Simulation summary

1. orthorhombic Mg3Pd6Ti2Zr (Immm): HSE06 formation energy from the elements -0.74 eV per atom
2. Zr2Hf3Ir (R-3m): MS-PBEl formation energy from the elements -0.39 eV per atom
3. c-boron phosphide: LDA formation energy from the elements -0.46 eV per atom; vs experiment: formation enthalpy = -27.6 kcal/mol (cubic, 298 K)
4. Heusler Fe2GaV: MACE-MPA-0 (machine-learned potential) formation energy from the elements -0.27 eV per atom
5. monoclinic AgBaBiTe3 (P21/m): LDA (remark: doubtful: it includes the strain energy of another functional's geometry) formation energy from the elements -0.67 eV per atom
6. trigonal C3NbTiW (P3m1): HSE06 formation energy from the elements 0.03 eV per atom
7. monoclinic PdPt3Si4Zn2 (C2): r²SCAN formation energy from the elements -0.50 eV per atom
8. orthorhombic CoPdRuW (Pmmm): MS-B86bl (remark: doubtful: it includes the strain energy of another functional's geometry) formation energy from the elements 0.01 eV per atom
9. hexagonal CsTe4TlY2 (P-6m2): SCAN formation energy from the elements -1.39 eV per atom
10. Ti3Mo2Zn (Cmmm): MACE-MPA-0 (machine-learned potential) formation energy from the elements -0.17 eV per atom
11. orthorhombic GeScSe3 (Cmc21): rVV10 formation energy from the elements -0.90 eV per atom
12. SrLaAgGe (F-43m): r2SCAN-L formation energy from the elements -0.53 eV per atom
13. La2Pd2PBiO2 (P4mm): HSE06 formation energy from the elements -1.95 eV per atom
14. orthorhombic Cl3Li2Tl (Immm): r2SCAN+SOC formation energy from the elements -1.73 eV per atom
15. TiFeCoGa (F-43m): PBEsol formation energy from the elements -0.54 eV per atom
16. rhombohedral AlSeSi (R-3m): rVV10 formation energy from the elements -0.50 eV per atom
17. HfPdZn2 (F-43m): WC formation energy from the elements -0.46 eV per atom
18. rhombohedral AsKLi2 (R3m): HSE06 formation energy from the elements -0.66 eV per atom
19. orthorhombic AsGaInN (Pmn21): r²SCAN formation energy from the elements -0.23 eV per atom
20. monoclinic Cu2LiPtTi8 (C2/m): HSE06 formation energy from the elements -0.20 eV per atom
21. monoclinic ordered Y2Se1.5S0.5Te (C2): LDA (remark: doubtful: it includes the strain energy of another functional's geometry) formation energy from the elements -1.79 eV per atom
22. Cr4C5 (I4/m): SCAN (remark: doubtful: it includes the strain energy of another functional's geometry) formation energy from the elements 0.50 eV per atom
23. PbGe3Si (Imm2): SOGGA formation energy from the elements 0.20 eV per atom
24. fluorite-type stannic oxide (Fm-3m): r²SCAN formation energy from the elements -1.59 eV per atom; vs experiment: SnO2 (rutile, P42/mnm): formation enthalpy = -138.8 kcal/mol, or -2.006 eV/atom
25. orthorhombic MgSe3Sr2 (Immm): PBEsol formation energy from the elements -1.73 eV per atom
26. trigonal Cd4Se5TeZn2 (P3m1): PET-OMat-S (machine-learned potential) formation energy from the elements -0.58 eV per atom
27. orthorhombic PdTiZn2 (Pmmn): LDA (remark: doubtful: it includes the strain energy of another functional's geometry) formation energy from the elements -0.42 eV per atom
28. hexagonal Co2In3Zr3 (P-62m): r²SCAN formation energy from the elements -0.37 eV per atom
29. monoclinic AgInMgSi (Cm): PBEsol+D3 (remark: doubtful: it includes the strain energy of another functional's geometry) formation energy from the elements -0.01 eV per atom
30. rock salt silicon carbide (Fm-3m): PBEsol formation energy from the elements 0.38 eV per atom; vs experiment: SiC (β, F-43m): formation enthalpy = -66.88 kJ/mol (298 K)
31. ZrIrAl (P63/mmc): r2SCAN+rVV10 formation energy from the elements -0.79 eV per atom
32. trigonal ordered Mg0.5Hg0.5S0.75Se0.25 (P3m1): HSE06 formation energy from the elements -0.89 eV per atom